An In atom (bonded to 5 O; to 6 O without the defect; 2.42 Å from the defect) at an O vacancy (charge +2; the missing O was bonded to 2 In, 1 Ga and 1 Zn; nearest metals Zn at 2.0 Å, In at 2.4 Å, Ga at 2.6 Å, In at 2.8 Å and Zn at 3.2 Å) in InGaZnO4 (amorphous, quench rate = 3 K/ps) was studied in DFT-r2SCAN (remark: not checked against measurements; a learned potential made the glass; without the cell's charged background, about 0.2 eV higher per unit of positive charge; with the core hole its sign may differ), where its initial-state In 1s binding-energy shift (relative to its element's mean in the defect-free film) equals 0.06 eV and its initial-state In 1s binding-energy shift (relative to the same atom without the defect) equals 0.30 eV.